DFT results

Task: estimate the DFT-LDA result for Sn3S2Se4 [P-3m1] (+4.5% biaxial strain in the (0001) plane) (remark: doubtful: it relaxed to a cell whose proportions differ from the given one's by over 8%; without LO-TO splitting).
Answer: highest-frequency Γ mode without LO–TO splitting 276 1/cm

Q: What does DFT-LDA give for zinc-blende BeSe [F-43m] (+1% biaxial strain in the (001) plane)?
A: The average volume per atom is 17 Å^3/atom.